{"formula": "BaTi(AsO4)2", "sg": "P-3, no. 147", "xc": "HSE06", "calculated band gap [eV]": 4.61}
{"formula": "Zr6CoZn", "sg": "I4/mmm, no. 139", "xc": "r2SCAN", "calculated band gap [eV]": 0.00}
{"formula": "YIn(PO4)2", "sg": "I-4m2, no. 119", "xc": "HSE06", "calculated band gap [eV]": 5.29}
{"formula": "PdAg4Sn", "sg": "C2/m", "xc": "HSE06", "calculated band gap [eV]": 0.00}
{"formula": "bismuthyl fluoride", "sg": "R-3m, no. 166", "xc": "HSE06", "calculated band gap [eV]": 4.27, "experiment": "BiOF (P4/nmm): band gap = 3.4 eV"}
{"formula": "Zr5CN4", "sg": "R-3m", "xc": "HSE06", "calculated band gap [eV]": 0.00}
{"formula": "AmMoO4", "sg": "C2/c, no. 15", "xc": "HSE06", "calculated band gap [eV]": 0.76}
{"formula": "Tl2CdNiF6", "sg": "Fm-3m, no. 225", "xc": "HSE06", "calculated band gap [eV]": 4.67}
{"formula": "C8H6Br4", "sg": "P-1, no. 2", "xc": "HSE06", "calculated band gap [eV]": 3.88}
{"formula": "LiFeVSe3", "sg": "P21/m, no. 11", "xc": "HSE06", "calculated band gap [eV]": 0.00}
{"formula": "Fr2BeTe2", "sg": "Ibam, no. 72", "xc": "HSE06", "calculated band gap [eV]": 2.74}
{"formula": "InF2", "sg": "C2/c, no. 15", "xc": "HSE06", "calculated band gap [eV]": 1.92}